{"compound": "bare amorphous InGaZnO4", "system": "Ta atom (in C10H30N5Ta; bonded to 5 N, and to O of the surface) of reacted Ta(NMe2)5 (split into C8H24N4Ta (on Ga and O) and C2H6N (on Ga)), coverage 0.86 per nm²", "method": "PBEsol ΔSCF on r2SCAN+rVV10 geometries", "remark": "not checked against measurements; one small patch, and a learned potential made the glass; other products may be lower; less sure for a transition metal in a compound", "core-level Ta 4f7/2 binding-energy shift (relative to Ta bonded to 5 N in gaseous Ta(NMe2)5) [eV]": 1.37}
{"compound": "hydroxylated α-cristobalite SiO2(101) (4.9 OH/nm², single silanols)", "system": "etch step (*O)3Si(NH2) + HCl(g) → (*O)3SiCl + NH3(g) (HCl replacing NH2), 1.63 nm² surface cell", "method": "HSE06-D3(BJ)//r2SCAN+rVV10 with a ωB97M-V cluster correction", "remark": "r2SCAN+rVV10 missed its lab check on barriers; a higher saddle may lie on the way; the saddle covers only a later part of the step; the saddle covers only part of the step", "reverse barrier height measured from the adsorbed product state [eV]": 0.32}
{"compound": "hydroxylated monoclinic HfO2(-111), with 2.3 terminal OH and 2.3 bridging OH per nm²", "system": "C atom (in C9H21HfO3; bonded to 3 H and C; one of 6 alike) of the adsorbed product of the step O-H* + Hf(OiPr)4 → O-Hf(OiPr)3* + iPrOH, coverage 0.76 per nm²", "method": "PBEsol ΔSCF on r2SCAN+rVV10 geometries", "remark": "its lab check passed, but had no case like this; the product may have lower forms", "C 1s BE (vs. E_vac of the adsorbate-free surface, one-point calibration to experiment) [eV]": 289.88}
{"compound": "bare Ru(0001) slab", "system": "C atom (bonded to 3 C and Ru; one of 2 alike) of intact adsorbed tricarbonyl(2,3-dimethylbutadiene)ruthenium, adsorbed at a surface density of 0.99 × 10¹⁴ per cm²", "method": "r2SCAN ΔSCF on r2SCAN+rVV10 geometries", "remark": "its lab check passed, but had no case like this; at best metastable, as a reacted form is lower; a charge-transfer final state, so the main line may lie higher", "binding energy Eb of the carbon 1s level with respect to the Fermi energy after calibration to one experimental line [eV]": 284.80}
{"compound": "rearranged form of bare β-Ga2O3(010), after replacing 5.1 O per nm² by S", "system": "reaction O(surface) + H2S(g) → S(surface) + H2O(g), 1.37 nm² surface cell", "method": "r2SCAN+rVV10", "remark": "not checked against measurements", "cumulative average reaction energy up to this coverage, starting from zero [eV]": -0.96, "mean ΔE_rxn from 2.9 nm⁻² up to this coverage [eV]": -0.59}
{"compound": "diamond cubic elemental silicon", "space_group": "Fd-3m", "system": "interstitial lithium atom, charge +1, Td symmetry, atom: the defect's Li, with 10 Si as neighbours", "method": "r²SCAN", "highest single-atom vibrational wavenumber with all other atoms frozen [cm⁻¹]": 399, "Einstein wavenumber along the intermediate principal axis (all other atoms fixed) [cm⁻¹]": 399, "Einstein wavenumber along the softest principal axis (all other atoms fixed) [cm⁻¹]": 397, "largest wavenumber from the one-atom partial Hessian (rest of the 64-site supercell frozen, one k-point) [cm⁻¹]": 401}